Simulation summary

Q: What does rev-vdW-DF2//r2SCAN+rVV10 give for the ligand transfer Cl* + HCOOH → HCOO* + HCl, which hands HCOO to a top Hf atom (originally bonded to 4 O and 3 Cl) on chlorinated (-111) facet of m-HfO2 carrying 9.2 Cl per square nanometre (1.31 nm² cell) (remark: not checked against measurements; a far lower form of the product probably exists; includes the strain of a crowded layer; the product has a lower form)?
A: The E_rxn, isolated reactants to isolated products is 0.23 eV.

Task: estimate the r2SCAN+rVV10//rev-vdW-DF2 result for the elementary step Al(CH3)2* → Al(CH3)* + CH3* over Al/Cu-terminated η2-CuAl(001) with lattice axes ordered b < c < a (remark: this method puts whole depositions too far uphill).
Answer: reaction energy E_rxn, non-interacting separate adsorbates 0.06 eV

Q: What does rev-vdW-DF2 give for the step in which adsorbed NH2 and adsorbed O react to give adsorbed NH and adsorbed OH on Al/Ru-terminated RuAl(110) (remark: not checked against measurements)?
A: The reaction energy E_rxn, non-interacting separate adsorbates is 0.04 eV.

Q: What does r2SCAN+rVV10//rev-vdW-DF2 give for the surface step cod* + O* → cyclo[CH2CH2CHCHCH2CHCHCH]* + OH* on Pt(111) (cod: 1,5-cyclooctadiene) (remark: not checked against measurements)?
A: The reaction energy E_rxn, non-interacting separate adsorbates is -0.34 eV.

Task: estimate the RPBE//rev-vdW-DF2 result for Hf(NH3)I(a) → Hf(NH3)(a) + I(a) on HfN(100)-Hf/N (remark: this method puts whole depositions too far uphill).
Answer: reaction energy E_rxn, non-interacting separate adsorbates 0.45 eV

Q: What does rev-vdW-DF2 give for Al(N(CH3)2)3* + NiCl2* → Al(N(CH3)2)3Cl* + NiCl* on the Al-terminated Ni2Al3(10-11) surface (remark: this method puts whole depositions too far uphill)?
A: The reaction energy E_rxn, non-interacting separate adsorbates is 0.11 eV.

Task: estimate the rev-vdW-DF2 result for the reaction Al(CH3CH(CH2)CH3)* → Al* + CH3CH(CH2)CH3* on Al/Cu-terminated θ-CuAl2(101) (remark: this method puts whole depositions too far uphill).
Answer: reaction energy E_rxn, non-interacting separate adsorbates 0.06 eV

Task: estimate the r2SCAN+rVV10//rev-vdW-DF2 result for the dissociation of adsorbed SiCl4 into adsorbed SiCl3 and Cl on Rh(100) (remark: not checked against measurements).
Answer: reaction energy E_rxn, non-interacting separate adsorbates -2.47 eV

Q: What does r2SCAN+rVV10//rev-vdW-DF2 give for the reaction Ir(CH2CHCHCH2)* + O* → Ir(CH2CHCHCH)* + OH* on the Ir(100) surface (remark: this method puts whole depositions too far uphill)?
A: The reaction energy E_rxn, non-interacting separate adsorbates is -0.22 eV.

Q: What does RPBE//rev-vdW-DF2 give for the elementary step cyclo[CH(SiI)CHCHCHCH]* → cyclo[CH(Si)CHCHCHCH]* + I* on C54-type TiSi2(131) with mixed Si/Ti termination (lattice setting a < b < c) (remark: not checked against measurements)?
A: The reaction energy E_rxn, non-interacting separate adsorbates is -1.18 eV.

Q: What does rev-vdW-DF2 on r2SCAN+rVV10 geometries give for the reaction Se-Se + H2 → Se-H + H-Se of one molecule with one Se-Se bond in amorphous phase of As2Se3 (at one 2.36 Å bond picked as typical, with the attacked Se bonded to 1 Se and 1 As, and the leaving Se to 1 Se and 1 As at an angle of 97° to the bond) (remark: the same calculation in r2SCAN+rVV10 missed its lab check on reaction energies; a learned potential made the glass)?
A: The ΔE_rxn (vs. free molecule + empty glass, negative = favourable) is 0.28 eV.

Task: estimate the PBE0-D3(BJ) on r2SCAN+rVV10 geometries result for the reaction Ge-Se + H2 → Ge-H + H-Se of one molecule with one Ge-Se bond in amorphous phase of GeSe (at one 2.4 Å bond picked as typical, with the attacked Ge bonded to 2 Se and 2 Ge, and the leaving Se to 2 Ge at an angle of 96° to the bond) (remark: the same calculation in r2SCAN+rVV10 missed its lab check on reaction energies; a learned potential made the glass).
Answer: ΔE_rxn (vs. free molecule + empty glass, negative = favourable) 1.14 eV